Formula	Case	Theory	Remark	Result
amorphous In-Ga oxide (In:Ga = 1:2)	108 O atoms, defect-free, quenched sample 2	LAK on r²SCAN geometries	such values missed their lab check; a learned potential made the glass	absolute oxygen-17 quadrupolar coupling C_Q averaged over all oxygen atoms 4.21 MHz; mean absolute ¹⁷O quadrupolar coupling constant C_Q over the 82 sites coordinated by 3 metal atoms 4.78 MHz; mean absolute ¹⁷O quadrupolar coupling constant C_Q over the 24 sites coordinated by 4 metal atoms 2.21 MHz
amorphous ternary oxide containing indium and zinc in a mole ratio of 1 to 1	90 O atoms, pristine, quenched model 2	r2SCAN	such values missed their lab check; a learned potential made the glass	absolute oxygen-17 quadrupolar coupling C_Q averaged over all oxygen atoms 2.67 MHz; mean absolute ¹⁷O quadrupolar coupling constant C_Q over the 15 sites coordinated by 3 metal atoms 4.56 MHz; mean absolute ¹⁷O quadrupolar coupling constant C_Q over the 75 sites coordinated by 4 metal atoms 2.29 MHz